| crystal | case | functional | shortest Ti(adsorbate)-Ru(surface) bond length [Å] |
|---|---|---|---|
| TiF₄ on clean RuAl(110) | associative (non-dissociative) adsorption at 1.00 nm⁻² | vdW-DF2 | 2.42 |